| Compound | Case | Functional | Remark | Result |
|---|---|---|---|---|
| an extra C atom in amorphous W36Si14N50 | in one cell, at the highest saddle of the easiest endless path, with nearby atoms N 1.96, W 1.97, W 2.09, W 2.13 Å away, without zero-point energy | r2SCAN | not checked against measurements; a cell of the glass isn't fully settled; the settled glass's own saddles weren't calculated, which makes the barrier unsure; for H in metallic glasses such barriers are mostly above the measured ones; a learned potential made the glass | permeation activation energy per atom relative to diamond 3.61 eV |
| Hf–O bond cleavage in Hf(OH)3-OHf(OH)3 (a cluster model of HfO2) by H3PO4 in aqueous solution | 4 further explicit waters, etchant at 1 mol/L, a path on which the metal first binds the new group | LC-ωPBE-D3(BJ)/SMD//B3LYP-D4 | this method missed its lab check; the metal has fewer neighbors than in many solids, so may react far more easily than its film; the metal may hold too few waters; ωB97M-V's barriers on metals are below measured ones; forms with a further bridge, which can be much lower, were left out | ΔG‡(25 °C, largest rise from reactants or any earlier minimum) 52.6 kJ mol⁻¹; decadic logarithm of the Eyring–Polanyi rate per bond in s⁻¹ at 25 °C with etchant at 1 mol dm⁻³ 3.6 |